Simulation summary

| compound | symmetry | system | functional | remark | result |
|---|---|---|---|---|---|
| Mn2Fe3Ga3 | Pmmm | neutral interstitial C, 32-atom simulation cell | DFT-LDA | doubtful | net spin magnetization integrated over the cell 42.55 μ_B |
| Mg3MnO4 | Cmmm | Mn-site Al, 1-in-8 replacement | PBEsol+SOC | doubtful: the moment doesn't fit the electron count, so bands are partly filled on this k-mesh | net spin magnetization integrated over the cell 5.17 μ_B; largest single-site spin moment (m_max) 4.313 μ_B; maximum absolute site-resolved orbital moment m_orb 0.027 μ_B |
| Cs2Pd2CoS4 | Fmmm | neutral Co vacancy, 36-atom simulation cell | r²SCAN | - | net spin magnetization integrated over the cell 5 μ_B; largest single-site spin moment (m_max) 1.699 μ_B |
| LuCuPbSe3 | Cmcm | Lu-site Zr, 1-in-6 replacement | r²SCAN | doubtful: the moment doesn't fit the electron count, so bands are partly filled on this k-mesh | net spin magnetization integrated over the cell 0.750 μ_B; largest single-site spin moment (m_max) 0.265 μ_B |